Computed values

Crystal; System; Theory; Nearest-neighbour C_ads–Rh_surf distance [angstrom]; d_max(C-C) within the adsorbate [angstrom]
chd adsorbed on Rh(111) precovered with 1.9 (EtCp) per nm²; 1.57 nm² cell, chd: 1,3-cyclohexadiene; rev-vdW-DF2; 2.11; 1.53